Computed values

* VSi2 (P6222), free-standing 0.82 nm diameter [0001] nanowire, 27 atoms per repeat, as V9Si18, in a competing spin state with moments of up to 0.58 μB that sum to 0.01 μB: PBEsol on rescaled r2SCAN geometries relative energy per 27-atom cell (above its spin state with moments of up to 1 μB that sum to 1.09 μB) 0.094 eV